First-principles data

[PET-OMAD-S (machine-learned potential)] LiAlS2 in P-4m2: G_Hill = 20.60 GPa, Young's modulus (Voigt–Reuss–Hill average) = 54.30 GPa, elastic stiffness constant C11 = 107.7 GPa, elastic stiffness constant C12 = 17.12 GPa, elastic stiffness constant C13 = 34.11 GPa, elastic stiffness constant C33 = 66.03 GPa
[PET-OMAD-S (machine-learned potential)] Ta2PdSi2 in Immm: G_Hill = 90.17 GPa, Young's modulus (Voigt–Reuss–Hill average) = 235.1 GPa, Poisson's ratio (Hill) = 0.304, longitudinal sound velocity vl (polycrystalline) = 5.232 km s⁻¹, isotropic aggregate VS = 2.777 km s⁻¹, Debye temperature ΘD from the average sound velocity = 375.5 K
[PET-OMAD-S (machine-learned potential)] HfRu2Ge in Fm-3m: G_Hill = 111.3 GPa, Young's modulus (Voigt–Reuss–Hill average) = 286.3 GPa, elastic stiffness constant C11 = 391.6 GPa, elastic stiffness constant C12 = 138.4 GPa, elastic stiffness constant C44 = 102.2 GPa, Poisson's ratio (Hill) = 0.286
[PET-OMat-S+D3(BJ) (machine-learned potential)] ordered CdS0.4Se0.2Te0.4 in I-4m2: G_Hill = 14.20 GPa, Young's modulus (Voigt–Reuss–Hill average) = 38.82 GPa, elastic stiffness constant C11 = 74.41 GPa, elastic stiffness constant C12 = 29.79 GPa, elastic stiffness constant C13 = 42.90 GPa, elastic stiffness constant C33 = 57.12 GPa
[PBEsol] ordered Ge0.25Si0.75O2 in P2/m: G_Hill = 187.3 GPa, Young's modulus (Voigt–Reuss–Hill average) = 458.8 GPa, Poisson's ratio (Hill) = 0.224, longitudinal sound velocity vl (polycrystalline) = 10.50 km s⁻¹, isotropic aggregate VS = 6.259 km s⁻¹
[MACE-MPA-0 (machine-learned potential)] NaK2TlBr4 in Cmmm: G_Hill = 7.59 GPa, Young's modulus (Voigt–Reuss–Hill average) = 19.74 GPa, maximum zone-centre phonon frequency ω_max of the modelled cell = 136.6 cm^-1, alloy formation enthalpy from the Cmmm parent compounds NaTl3Br4 and NaK3Br4 = -6.468 meV atom⁻¹, Poisson's ratio (Hill) = 0.300, longitudinal sound velocity vl (polycrystalline) = 2.692 km s⁻¹
[PET-MAD-S 1.6 (machine-learned potential)] HfNb2Mo3 in Amm2: G_Hill = 63.34 GPa, Young's modulus (Voigt–Reuss–Hill average) = 167.0 GPa, Poisson's ratio (Hill) = 0.318, longitudinal sound velocity vl (polycrystalline) = 4.769 km s⁻¹, isotropic aggregate VS = 2.463 km s⁻¹, Debye temperature ΘD from the average sound velocity = 317.5 K
[PET-OMat-S (machine-learned potential)] Sc2In2YN5 in C2/m: G_Hill = 96.06 GPa, Young's modulus (Voigt–Reuss–Hill average) = 241.4 GPa, Poisson's ratio (Hill) = 0.257, longitudinal sound velocity vl (polycrystalline) = 6.864 km s⁻¹, isotropic aggregate VS = 3.928 km s⁻¹, Debye temperature ΘD from the average sound velocity = 556.0 K
[PET-OMat-S (machine-learned potential)] ordered Rb0.5K0.5MgSb in P4mm: G_Hill = 13.02 GPa, Young's modulus (Voigt–Reuss–Hill average) = 32.16 GPa, elastic stiffness constant C11 = 48.56 GPa, elastic stiffness constant C12 = 7.23 GPa, elastic stiffness constant C13 = 11.74 GPa, elastic stiffness constant C33 = 27.52 GPa
[PBEsol] In6AsP3Sb2 in P1: G_Hill = 26.49 GPa, Young's modulus (Voigt–Reuss–Hill average) = 68.51 GPa, Poisson's ratio (Hill) = 0.293, empirically estimated Vickers hardness = 4.000 GPa, longitudinal sound velocity vl (polycrystalline) = 4.129 km s⁻¹, isotropic aggregate VS = 2.233 km s⁻¹
[MACE-MPA-0 (machine-learned potential)] Ti2FeZn3 in R-3m: G_Hill = 57.99 GPa, Young's modulus (Voigt–Reuss–Hill average) = 150.4 GPa, elastic stiffness constant C11 = 185.6 GPa, elastic stiffness constant C12 = 90.59 GPa, elastic stiffness constant C13 = 81.67 GPa, elastic stiffness constant C33 = 235.6 GPa
[PET-OMAD-S (machine-learned potential)] SrZn2N2 in P-3m1: G_Hill = 82.28 GPa, Young's modulus (Voigt–Reuss–Hill average) = 201.0 GPa, elastic stiffness constant C11 = 222.2 GPa, elastic stiffness constant C12 = 56.76 GPa, elastic stiffness constant C13 = 73.86 GPa, elastic stiffness constant C33 = 231.2 GPa
[PET-OMat-S (machine-learned potential)] HfPd6In in P4/mmm: G_Hill = 63.12 GPa, Young's modulus (Voigt–Reuss–Hill average) = 166.7 GPa, elastic stiffness constant C11 = 214.5 GPa, elastic stiffness constant C12 = 123.9 GPa, elastic stiffness constant C13 = 128.0 GPa, elastic stiffness constant C33 = 201.1 GPa
[PET-MAD-S 1.6+D3(BJ) (machine-learned potential)] LaClBrI in R3m: G_Hill = 6.03 GPa, Young's modulus (Voigt–Reuss–Hill average) = 16.78 GPa, elastic stiffness constant C11 = 62.05 GPa, elastic stiffness constant C12 = 56.00 GPa, elastic stiffness constant C13 = 13.06 GPa, elastic stiffness constant C33 = 18.41 GPa
[PBEsol] BaTiO3 in P21/m: G_Hill = 28.41 GPa, Young's modulus (Voigt–Reuss–Hill average) = 74.35 GPa, Poisson's ratio (Hill) = 0.308, longitudinal sound velocity vl (polycrystalline) = 4.809 km s⁻¹, isotropic aggregate VS = 2.531 km s⁻¹ [lab value: BaTiO3 (P4mm): shear modulus = 38 GPa (ceramic, 298 K, about 99% dense, ultrasonic), Young's modulus = 110 GPa (ceramic, poled), Poisson's ratio = 0.325 (298 K), longitudinal speed of sound = 5.64 km/s, transverse speed of sound = 3160 m/s (298 K, poled ceramic, constant D (piezoelectrically stiffened))]
[rVV10] ordered InBr2I0.5Cl0.5 in Cm: G_Hill = 8.35 GPa, Young's modulus (Voigt–Reuss–Hill average) = 21.55 GPa, Poisson's ratio (Hill) = 0.290
[MACE-MPA-0+D3(BJ) (machine-learned potential)] Sr2YNbO6 in C2/m: G_Hill = 63.56 GPa, Young's modulus (Voigt–Reuss–Hill average) = 164.8 GPa, Poisson's ratio (Hill) = 0.297, longitudinal sound velocity vl (polycrystalline) = 6.485 km s⁻¹, isotropic aggregate VS = 3.487 km s⁻¹, Debye temperature ΘD from the average sound velocity = 476.5 K
[MACE-MPA-0 (machine-learned potential)] BaZnBiH in P3m1: G_Hill = 23.37 GPa, Young's modulus (Voigt–Reuss–Hill average) = 58.80 GPa, elastic stiffness constant C11 = 80.51 GPa, elastic stiffness constant C12 = 28.77 GPa, elastic stiffness constant C13 = 25.62 GPa, elastic stiffness constant C33 = 52.26 GPa
[PET-MAD-S 1.6 (machine-learned potential)] ScIr3Al2 in P4/mmm: G_Hill = 105.4 GPa, Young's modulus (Voigt–Reuss–Hill average) = 268.9 GPa, elastic stiffness constant C11 = 323.0 GPa, elastic stiffness constant C12 = 121.9 GPa, elastic stiffness constant C13 = 147.9 GPa, elastic stiffness constant C33 = 313.8 GPa
[PET-MAD-S 1.6 (machine-learned potential)] Be2Zn3Se4Te in R3m: G_Hill = 34.81 GPa, Young's modulus (Voigt–Reuss–Hill average) = 87.76 GPa, elastic stiffness constant C11 = 111.8 GPa, elastic stiffness constant C12 = 37.70 GPa, elastic stiffness constant C13 = 31.09 GPa, elastic stiffness constant C33 = 127.0 GPa
[PET-MAD-S 1.6 (machine-learned potential)] V2TaIr in P42/mmc: G_Hill = 101.1 GPa, Young's modulus (Voigt–Reuss–Hill average) = 263.4 GPa, elastic stiffness constant C11 = 407.7 GPa, elastic stiffness constant C12 = 143.9 GPa, elastic stiffness constant C13 = 130.3 GPa, elastic stiffness constant C33 = 379.5 GPa
[SOGGA] Cs2CdCl2Br2 in I4/mmm: G_Hill = 7.00 GPa, Young's modulus (Voigt–Reuss–Hill average) = 18.62 GPa, elastic stiffness constant C11 = 37.46 GPa, elastic stiffness constant C12 = 10.01 GPa, elastic stiffness constant C13 = 9.62 GPa
[PBEsol] Mg3Zn3S2Se2Te2 in P1: G_Hill = 19.71 GPa, Young's modulus (Voigt–Reuss–Hill average) = 52.62 GPa, maximum zone-centre phonon frequency ω_max of the modelled cell = 348.6 cm^-1, alloy formation enthalpy from the Cm parent compounds Zn3SSeTe and Mg3SSeTe = 31.16 meV atom⁻¹, Poisson's ratio (Hill) = 0.335, longitudinal sound velocity vl (polycrystalline) = 4.374 km s⁻¹
[GFN1-xTB (tight binding)] GaAl2BAs4 in P3m1: G_Hill = 32.44 GPa, Young's modulus (Voigt–Reuss–Hill average) = 85.65 GPa, elastic stiffness constant C11 = 122.3 GPa, elastic stiffness constant C12 = 62.19 GPa, elastic stiffness constant C13 = 43.70 GPa, elastic stiffness constant C33 = 174.7 GPa
[PET-MAD-S 1.6 (machine-learned potential)] Hf3TiCN3 in Immm: G_Hill = 153.9 GPa, Young's modulus (Voigt–Reuss–Hill average) = 379.4 GPa, Poisson's ratio (Hill) = 0.233, longitudinal sound velocity vl (polycrystalline) = 6.168 km s⁻¹, isotropic aggregate VS = 3.641 km s⁻¹, Debye temperature ΘD from the average sound velocity = 533.7 K
[PET-OMAD-S (machine-learned potential)] Sc2RuNi in Fm-3m: G_Hill = 50.29 GPa, Young's modulus (Voigt–Reuss–Hill average) = 133.4 GPa, elastic stiffness constant C11 = 182.6 GPa, elastic stiffness constant C12 = 101.1 GPa, elastic stiffness constant C44 = 57.89 GPa, Poisson's ratio (Hill) = 0.327
[PET-OMat-S (machine-learned potential)] AlB3Sb2As2 in Cm: G_Hill = 50.71 GPa, Young's modulus (Voigt–Reuss–Hill average) = 127.3 GPa, maximum zone-centre phonon frequency ω_max of the modelled cell = 599.3 cm^-1, alloy formation enthalpy from the Cm parent compounds AlB3As4 and AlB3Sb4 = 77.43 meV atom⁻¹, Poisson's ratio (Hill) = 0.255, empirically estimated Vickers hardness = 7.657 GPa
[r²SCAN] NbCoCuAl in F-43m: G_Hill = 59.78 GPa, Young's modulus (Voigt–Reuss–Hill average) = 162.6 GPa, elastic stiffness constant C11 = 235.7 GPa, elastic stiffness constant C12 = 172.5 GPa, elastic stiffness constant C44 = 91.43 GPa
[MACE-MPA-0 (machine-learned potential)] Ag3InGa2O6 in C2/m: G_Hill = 48.28 GPa, Young's modulus (Voigt–Reuss–Hill average) = 128.0 GPa, maximum zone-centre phonon frequency ω_max of the modelled cell = 585.0 cm^-1, alloy formation enthalpy from the R-3m parent compounds AgInO2 and AgGaO2 = 12.27 meV atom⁻¹, Poisson's ratio (Hill) = 0.326, longitudinal sound velocity vl (polycrystalline) = 5.187 km s⁻¹
[PBEsol] AlNbO4 in P2/c: G_Hill = 91.97 GPa, Young's modulus (Voigt–Reuss–Hill average) = 240.9 GPa, total energy with respect to the C2/m structure = 18.02 meV atom⁻¹, Poisson's ratio (Hill) = 0.310, longitudinal sound velocity vl (polycrystalline) = 8.103 km s⁻¹
[PBEsol] Ga2AlN2P in Imm2: G_Hill = 78.85 GPa, Young's modulus (Voigt–Reuss–Hill average) = 199.0 GPa, Poisson's ratio (Hill) = 0.262, empirically estimated Vickers hardness = 11.91 GPa, longitudinal sound velocity vl (polycrystalline) = 7.319 km s⁻¹, isotropic aggregate VS = 4.158 km s⁻¹
[MACE-MPA-0 (machine-learned potential)] In2GeTe4 in C2/m: G_Hill = 9.10 GPa, Young's modulus (Voigt–Reuss–Hill average) = 24.87 GPa, Poisson's ratio (Hill) = 0.367, longitudinal sound velocity vl (polycrystalline) = 2.630 km s⁻¹, isotropic aggregate VS = 1.207 km s⁻¹, Debye temperature ΘD from the average sound velocity = 129.1 K